a-In–Ga–Zn–O with cation ratio In:Ga:Zn = 2:1:1, O vacancy holding one H (charge 0; as H on metal; the missing O was bonded to 3 In and 1 Zn; nearest metals In at 1.8 Å, Zn at 2.1 Å, In at 2.2 Å, In at 2.4 Å and Ga at 3.3 Å) / LAK on r²SCAN geometries (remark: not checked against measurements; a learned potential made the glass; it may ionize in a larger cell; this form is never the stable one in HSE06) / standard deviation σ of the entire In, Ga and H hyperfine pattern in ESR 258.8 mT / square root of the second central moment of the full EPR spectrum due to In, Ga and H hyperfine interactions without the nucleus contributing most 172.9 mT / participation ratio P of the spin distribution (~170-atom cell, whole cell = 1) 0.051
a-In–Ga–Zn–O with cation ratio In:Ga:Zn = 3:1:1, O vacancy holding one H (charge 0; as H on metal; the missing O was bonded to 2 In, 1 Ga and 1 Zn; nearest metals In at 2.0 Å, In at 2.1 Å, In at 2.5 Å, Zn at 2.6 Å and Ga at 3.2 Å) / LAK on r²SCAN geometries (remark: not checked against measurements; a learned potential made the glass; this form is never the stable one in HSE06) / standard deviation σ of the entire In, Ga and H hyperfine pattern in ESR 280.1 mT / square root of the second central moment of the full EPR spectrum due to In, Ga and H hyperfine interactions without the nucleus contributing most 129.6 mT / participation ratio P of the spin distribution (~170-atom cell, whole cell = 1) 0.053
amorphous Ga-Zn oxide (Ga:Zn = 1:5), interstitial H (charge 0; as H on metal; nearest metals Zn at 1.7 Å, Zn at 1.7 Å, Ga at 2.9 Å, Zn at 3.0 Å and Zn at 3.1 Å) / LAK on r²SCAN geometries (remark: not checked against measurements; a learned potential made the glass; the structure isn't a minimum in HSE06; this form is never the stable one in HSE06) / standard deviation σ of the entire In, Ga and H hyperfine pattern in ESR 6.3 mT / square root of the second central moment of the full EPR spectrum due to In, Ga and H hyperfine interactions without the nucleus contributing most 1.0 mT / participation ratio P of the spin distribution (~150-atom cell, whole cell = 1) 0.086
reduced-density amorphous InGaZnO₄ (ρ = 5.24 g cm⁻³), O vacancy (charge +1; the missing O was bonded to 1 In and 2 Zn; nearest metals Zn at 2.1 Å, Zn at 2.2 Å, In at 2.2 Å, Zn at 3.5 Å and In at 5.0 Å) / LAK on r²SCAN geometries (remark: not checked against measurements; a learned potential made the glass; this form is never the stable one in HSE06) / standard deviation σ of the entire In, Ga and H hyperfine pattern in ESR 384.5 mT / square root of the second central moment of the full EPR spectrum due to In, Ga and H hyperfine interactions without the nucleus contributing most 31.3 mT / participation ratio P of the spin distribution (~170-atom cell, whole cell = 1) 0.046
amorphous In-Ga oxide (In:Ga = 1:2), O vacancy (charge +1; the missing O was bonded to 1 In and 2 Ga; nearest metals Ga at 1.8 Å, Ga at 1.9 Å, In at 2.0 Å, Ga at 3.0 Å and Ga at 3.3 Å) / r2SCAN meta-GGA (remark: not checked against measurements; a learned potential made the glass; this form is never the stable one in HSE06) / standard deviation σ of the entire In, Ga and H hyperfine pattern in ESR 117.0 mT / square root of the second central moment of the full EPR spectrum due to In, Ga and H hyperfine interactions without the nucleus contributing most 79.7 mT / participation ratio P of the spin distribution (~180-atom cell, whole cell = 1) 0.050
a-In–Ga–Zn–O with cation ratio In:Ga:Zn = 1:1:2, O vacancy holding one H (charge 0; as H on metal; the missing O was bonded to 1 In, 1 Ga and 2 Zn; nearest metals Ga at 1.8 Å, Zn at 2.3 Å, In at 2.5 Å, Zn at 2.5 Å and Ga at 3.4 Å) / HSE06 on r²SCAN geometries (remark: not checked against measurements; a learned potential made the glass; this form is never the stable one in HSE06) / standard deviation σ of the entire In, Ga and H hyperfine pattern in ESR 581.0 mT / square root of the second central moment of the full EPR spectrum due to In, Ga and H hyperfine interactions without the nucleus contributing most 14.6 mT / participation ratio P of the spin distribution (~160-atom cell, whole cell = 1) 0.033
a-In–Ga–Zn–O with cation ratio In:Ga:Zn = 1:2:1, O vacancy holding one H (charge 0; with one electron trapped on metals) / LAK on r²SCAN geometries (remark: not checked against measurements; a learned potential made the glass; such forms are almost never the stable ones; some sites may ionize in a larger cell) / second-moment width √M_2 of the whole EPR spectrum from In, Ga and H hyperfine couplings (mean value for 13 sites) 372.4 mT / minimum standard deviation of the full EPR spectrum due to In, Ga and H hyperfine coupling among 13 sites 59.8 mT / maximum standard deviation of the full EPR spectrum due to In, Ga and H hyperfine coupling among 13 sites 883.3 mT / 1σ variation in the total rms hyperfine broadening of the ESR spectrum by In, Ga and H nuclei over 13 sites 279.8 mT
amorphous In-Zn oxide (In:Zn = 1:3), O vacancy (charge +1; the missing O was bonded to 1 In and 3 Zn; nearest metals Zn at 1.6 Å, In at 2.1 Å, Zn at 2.1 Å, Zn at 2.5 Å and Zn at 3.1 Å) / HSE06 on r²SCAN geometries (remark: not checked against measurements; a learned potential made the glass; it may ionize in a larger cell; this form is never the stable one in HSE06) / standard deviation σ of the entire In, Ga and H hyperfine pattern in ESR 36.9 mT / square root of the second central moment of the full EPR spectrum due to In, Ga and H hyperfine interactions without the nucleus contributing most 18.4 mT / participation ratio P of the spin distribution (~150-atom cell, whole cell = 1) 0.084
a-In–Ga–Zn–O with cation ratio In:Ga:Zn = 2:1:2, O vacancy (charge +1; the missing O was bonded to 1 In and 2 Ga; nearest metals Ga at 1.6 Å, Ga at 2.0 Å, In at 2.5 Å, Zn at 3.4 Å and Zn at 3.5 Å) / HSE06 on r²SCAN geometries (remark: not checked against measurements; a learned potential made the glass; the structure isn't a minimum in HSE06; it may ionize in a larger cell; this form is never the stable one in HSE06) / standard deviation σ of the entire In, Ga and H hyperfine pattern in ESR 112.5 mT / square root of the second central moment of the full EPR spectrum due to In, Ga and H hyperfine interactions without the nucleus contributing most 11.7 mT / participation ratio P of the spin distribution (~160-atom cell, whole cell = 1) 0.025
amorphous gallium-zinc oxide (5:1 Ga:Zn), O vacancy (charge +1; the missing O was bonded to 2 Ga and 1 Zn; nearest metals Ga at 1.7 Å, Ga at 2.5 Å, Zn at 2.8 Å, Ga at 3.4 Å and Ga at 3.6 Å) / LAK on r²SCAN geometries (remark: not checked against measurements; a learned potential made the glass; it may ionize in a larger cell; this form is never the stable one in HSE06) / standard deviation σ of the entire In, Ga and H hyperfine pattern in ESR 72.1 mT / square root of the second central moment of the full EPR spectrum due to In, Ga and H hyperfine interactions without the nucleus contributing most 29.7 mT / participation ratio P of the spin distribution (~170-atom cell, whole cell = 1) 0.060
amorphous gallium-zinc oxide (1:1 Ga:Zn), O vacancy (charge +1; the missing O was bonded to 2 Ga and 1 Zn; nearest metals Ga at 1.5 Å, Ga at 2.0 Å, Zn at 2.1 Å, Ga at 3.3 Å and Ga at 3.4 Å) / r2SCAN meta-GGA (remark: not checked against measurements; a learned potential made the glass; this form is never the stable one in HSE06) / standard deviation σ of the entire In, Ga and H hyperfine pattern in ESR 55.1 mT / square root of the second central moment of the full EPR spectrum due to In, Ga and H hyperfine interactions without the nucleus contributing most 2.3 mT / participation ratio P of the spin distribution (~160-atom cell, whole cell = 1) 0.045
amorphous In-Ga-Zn oxide (In:Ga:Zn = 1:3:6), O vacancy (charge +1; the missing O was bonded to 4 Zn; nearest metals Zn at 1.8 Å, Zn at 2.1 Å, Zn at 2.7 Å, Zn at 2.8 Å and Ga at 3.5 Å) / r2SCAN meta-GGA (remark: not checked against measurements; a learned potential made the glass; this form is never the stable one in HSE06) / standard deviation σ of the entire In, Ga and H hyperfine pattern in ESR 13.4 mT / square root of the second central moment of the full EPR spectrum due to In, Ga and H hyperfine interactions without the nucleus contributing most 6.0 mT / participation ratio P of the spin distribution (~150-atom cell, whole cell = 1) 0.052